- Sr-Cu-Zn compound SrCu<sub>3</sub>Zn<sub>2</sub> in #63: r²SCAN copper 3d occupation number per atom 9.8, Cu 3d-band center vs. E<sub>F</sub> (occupied states) -3.07 eV, zinc 3d occupation number per atom 10, Zn 3d-band center vs. E<sub>F</sub> (occupied states) -7.51 eV